Relaxed structures from a DFT study of CH3N(CH3)CH2C(CH3)O adsorbed on Cu(111)

They can include metastable forms and reference structures, such as a clean host or a free molecule. Learned potentials proposed many of the starting structures, and made any amorphous part.

A slab (C5Cu64H11NO), relaxed in rev-vdW-DF2 with the first 32 atoms held:
82
Lattice="10.2041 0 0 -5.102 8.837 0 0 0 25" pbc="T T F"
Cu 1.276 0.736 6
Cu 3.826 0.736 6
Cu 6.378 0.736 6
Cu 8.929 0.736 6
Cu 0 2.946 6
Cu 2.551 2.946 6
Cu 5.102 2.946 6
Cu 7.653 2.946 6
Cu -1.276 5.155 6
Cu 1.275 5.155 6
Cu 3.826 5.155 6
Cu 6.378 5.155 6
Cu -2.551 7.364 6
Cu 0 7.364 6
Cu 2.551 7.364 6
Cu 5.102 7.364 6
Cu 0 0 8.083
Cu 2.551 0 8.083
Cu 5.102 0 8.083
Cu 7.653 0 8.083
Cu -1.276 2.209 8.083
Cu 1.275 2.209 8.083
Cu 3.826 2.209 8.083
Cu 6.378 2.209 8.083
Cu -2.551 4.418 8.083
Cu 0 4.418 8.083
Cu 2.551 4.418 8.083
Cu 5.102 4.418 8.083
Cu -3.827 6.628 8.083
Cu -1.276 6.628 8.083
Cu 1.276 6.628 8.083
Cu 3.826 6.628 8.083
Cu 5.07 1.492 10.136
Cu 7.617 1.497 10.136
Cu -1.312 3.705 10.131
Cu 6.344 3.703 10.138
Cu -2.583 5.91 10.142
Cu -0.037 5.91 10.139
Cu 2.516 5.912 10.139
Cu 5.075 5.909 10.135
Cu -1.308 8.12 10.139
Cu 1.24 8.121 10.145
Cu 3.793 8.118 10.142
Cu -0.023 1.486 10.157
Cu 2.506 1.509 10.208
Cu 1.264 3.693 10.176
Cu 3.774 3.687 10.178
Cu -3.856 8.134 10.165
Cu 3.815 0.743 12.181
Cu 6.342 0.759 12.212
Cu 8.865 0.759 12.176
Cu -0.063 2.988 12.161
Cu 5.084 2.964 12.185
Cu 7.614 2.97 12.211
Cu -1.316 5.177 12.215
Cu 1.225 5.197 12.185
Cu 3.796 5.193 12.167
Cu 6.343 5.175 12.207
Cu -2.576 7.371 12.194
Cu -0.036 7.384 12.214
Cu 2.506 7.391 12.207
Cu 5.054 7.375 12.192
Cu 1.232 0.751 12.276
Cu 2.514 2.978 12.413
O 0.98 0.647 14.505
H 4.03 4.56 14.709
N 2.554 3.048 14.78
H 2.349 5.16 14.771
H 4.502 2.265 14.923
H 0.553 3.671 14.94
H 3.209 1.04 15.011
H 8.634 1.753 14.977
C 0.515 1.571 15.175
C 3.038 4.392 15.153
C 3.5 2.05 15.32
C 1.22 2.892 15.365
C 9.349 1.47 15.778
H 9.131 0.432 16.056
H 3.115 4.487 16.256
H 3.532 2.106 16.428
H 1.254 3.083 16.463
H -1.008 2.15 16.627
